Computed values

r²SCAN gives Ca3AuIn2 in P4/mmm a density of states within about 0.4 eV of the Fermi level of 0.484 states/eV per atom and a highest zone-centre vibration of the computed cell of 198.2 cm⁻¹.